Simulation summary

1. Ga2AlN3 (space group Cm), -4.5% biaxial strain in the (100) plane: PBE volume 10.7 Å^3/atom
2. cubic CsPbBr3 (space group Pm-3m), -1% uniaxial strain along [110]: CHGNet 0.3.0 (machine-learned potential) (remark: without LO-TO splitting) highest phonon wavenumber at q = 0 (without LO–TO splitting) 98 cm^-1
3. IrSrPb₂O₆ (space group #225), pressurized to 6 GPa: CHGNet 0.3.0 (machine-learned potential) volume 14.9 Å^3/atom
4. LiAgCl₂ (space group #166), -1% uniaxial deformation along [0001]: PBE+D3 (remark: without LO-TO splitting) highest phonon wavenumber at q = 0 (without LO–TO splitting) 315 cm^-1
5. tungsten phosphide (space group #187), +1.5% equibiaxial strain in (0001): PBE average DOS within approximately ±0.2 eV of the Fermi level 0.415 states/eV per atom, average band velocity magnitude at EF 6.391 10⁵ m/s, strain energy Es 7.997 meV/atom, mean in-plane stress (negative in compression) 5.598 GPa
6. InAlSc₆N₈ (space group #10), -1% uniaxial deformation along [010]: PET-OMAD-S (machine-learned potential) volume 10.9 Å^3/atom
7. CaCu5-type lanthanum pentanickel, +1.6% equibiaxial strain in (0001): PW91 net magnetic moment μ 0.23 μB/atom
8. ordered Ge₀.₅Si₀.₅O₂ (space group #65), +1.6% (001) biaxial strain, out-of-plane dimension fixed: SevenNet-l3i5 (machine-learned potential) lowest optical phonon frequency at Γ (imaginary shown as negative) 200.9 cm^-1